First-principles data

Crystal	System	Method	Shortest bond length from Ru to the ligand's amine N [Å]	Longest bond length from Ru to the ligand's amine N [Å]	Shortest bond length from Ru to the ligand's carboxyl O [Å]	Longest bond length from Ru to the ligand's carboxyl O [Å]	Shortest bond length from Ru to water [Å]	Longest bond length from Ru to water [Å]
[Ru(C<sub>2</sub>H<sub>4</sub>NO<sub>2</sub>)<sub>2</sub>(H<sub>2</sub>O)<sub>2</sub>] in aqueous solution	octahedral, singlet, ligand bound by 2 amine N and 2 carboxyl O; ligand, in any protonation state: glycinate	B3LYP-D4/C-PCM with no outer waters	2.085	2.118	2.086	2.128	2.180	2.209